compound & symmetry & case & method & remark & result \\
\hline
TiAlN2 & I41/amd & Co migration by the interstitial mechanism, an ordered alloy & r2SCAN & not checked against measurements & energy barrier for migration parallel to [100] 1.18 eV; 3D migration barrier 1.40 eV; transition-state solution energy of Co, highest saddle, vs. elemental bulk Co 7.60 eV \\
OH-terminated m-HfO$_2$($\bar{1}$11) (terminal OH: 2.3 nm⁻², bridging OH: 2.3 nm⁻²) & - & surface Hf atom (bonded to 7 O; 1.8 Å below the adsorbate-free surface's top heavy atom) beside reacted acetic acid (split into C2H3O2 (on Hf) and H (on O)), surface concentration Γ = 0.76 nm⁻² & r2SCAN+rVV10 & other products may be lower & smallest bonded Hf–O distance 2.05 Å; longest Hf–O bond 2.28 Å \\
methylated amorphous SiO2 (a model of SiOCH), with 2.8 Si-CH3 and 1.4 OH per nm² & - & reaction O-H* + Ru(EtCp)2 → O-Ru(EtCp)* + EtCpH (Ru(EtCp)2 = bis(ethylcyclopentadienyl)ruthenium) at a full inhibitor layer of octylphosphonic acid (bound by OctPO3H2 + OH* → PC8H18O3* + H2O; 0.7 per nm²), 1.45 nm² cell, gas at 10 Pa & transition-state theory on HSE06-D3(BJ)//r2SCAN+rVV10 & not checked against measurements; one patch of a glass that a learned potential made; the slab may have a lower form; with estimated vibrations & log10 k$_{fwd}$ (k$_{fwd}$ in s⁻¹, adsorbed reactant) at 250 °C -11.7 \\
fluorinated monoclinic ZrO2(-111), with 18.0 F per nm² & - & etch step *ZrF4 + *O + HF(g) + H2O(g) → *ZrF4-F + *O-H + H2O(g) (HF splitting its H-F bond over ZrF4 and O, with H2O as the proton's relay), at a site with one Zr that starts bonded to O at 1.97, O at 1.99, O at 2.24, F at 2.02, F at 2.07, F at 2.16 and F at 2.36 Å, 1.33 nm² cell & r2SCAN+rVV10 & not checked against measurements; the surface is metastable, as it has a lower form & E(separated products) − E(separated reactants) 0.36 eV \\
the gas-phase reaction Ta(CH3)3Cl2 → Ta(CH3)3Cl + Cl & - & - & a collision-limit estimate on ωB97M-V//PBE0-D3(BJ) with Lindemann falloff & not checked against measurements & upper bound on the rate constant as log10(k/s⁻¹), 300 °C, 100 Pa N$_2$ -19.7 \\
Si–N bond scission in aqueous Si(NH$_2$)$_3$-N(CH$_3$)SiH$_3$, a molecular model of SiCN, by H2O with the aid of H$_3$PO$_4$ & - & 3 additional explicit water molecules, 1 M etchant, associative mechanism & ωB97M-V/SMD//B3LYP-D4 & this method missed its lab check & Gibbs energy of the eighth intermediate relative to the separated reactants (adduct, 25 °C) -38.6 kJ/mol; G(product complex) − G(separated reactants) at 25 °C -88.5 kJ mol⁻¹ \\
[RhCl(CO)$_2$]2 + HCHO thermal ALD of Rh on an Rh(111) substrate & - & doses: 10 Pa for 2 s then 100 Pa for 10 s, with 5 s purges & a mean-field microkinetic model on optB88-vdW//rev-vdW-DF2 (worse than guessing on published processes) & this model missed its lab check; the model has no sink for the precursor's carbon, so any that stays limits growth; self-limited growth & net Rh atom uptake per ALD cycle at 200 °C 5.6 atoms/nm² \\
CH$_2$CC/Co(0001) & - & - & rev-vdW-DF2 & - & shortest adsorbate-to-substrate C–Co bond distance 1.85 Å; maximum C-C bond length within the adsorbate 1.42 Å; carbon–hydrogen bond length in the adsorbate 1.09 Å \\
the reaction CH3CNCH2* → CH2CNCH2* + H* on Al/Rh-terminated RhAl(110) & - & - & RPBE//rev-vdW-DF2 & not checked against measurements & energy of reaction with all species adsorbed separately -0.01 eV \\
α-MoSi2 & I4/mmm & Nb on Mo's site & r2SCAN & not checked against measurements & minimum principal component of the elastic dipole tensor (positive = expansive) 2.8 eV; P$_2$, elastic dipole tensor eigenvalue with P$_1$ ≤ P$_2$ ≤ P$_3$ (positive for expansion) 2.8 eV; elastic dipole tensor, max. principal value (> 0 for expansion) 8.2 eV \\
4H-SiC & P6$_3$mc & vacancy–phosphorus complex ($\mathrm{V_{Si}}$–$\mathrm{P_{Si}}$), 4H polytype, charge 0, spin 3/2, on the hexagonal site of Si and the quasi-cubic site of Si, about Cs symmetry, nucleus: Si with 4 C at 1.84 to 1.90 Å, 3.71 Å from the atom with the most spin, mean of 2 alike & HSE06 & the isotropic part lacks core polarization & ²⁹Si Fermi contact term 9.79 MHz; ²⁹Si dipolar hyperfine coupling T (A∥ = a$_{iso}$ + 2T) -0.23 MHz \\
amorphous oxide with a metal composition of In:Ga:Zn = 2:1:3 & - & O atom (bonded to 2 In and 2 Zn; 2.65 Å from the defect) at an O vacancy (charge +2; the missing O was bonded to 1 In, 1 Ga and 2 Zn; nearest metals Zn at 2.1 Å, Zn at 2.2 Å, In at 2.4 Å, Ga at 2.5 Å and In at 3.0 Å) & r2SCAN & not checked against measurements; a learned potential made the glass; without the cell's charged background, about 0.2 eV higher per unit of positive charge; with the core hole its sign may differ & initial-state O 1s binding energy relative to the average for oxygen in the defect-free film -0.21 eV; initial-state ΔBE(O 1s) vs. the same atom without the defect 0.27 eV \\